CsRb3S2 [P-4m2]
functional: DFT-PBEsol
hole mass (harmonic mean over directions): 2.083 m_e
shear modulus (Hill average): 7.27 GPa
Young's modulus (Hill average): 19.09 GPa
elastic constant C11: 26.38 GPa
elastic constant C12: 14.28 GPa

Sc$_{2}$Pb [P6$_{3}$/mmc]
functional: DFT-PBEsol
volume: 22.7 Å³/atom